r2SCAN gives tetragonal ZrHf5Si2O16 in I-4m2 a Zr3SiO8–Hf3SiO8 mixing energy (P-43m endmembers as reference) of 0.456 meV atom⁻¹.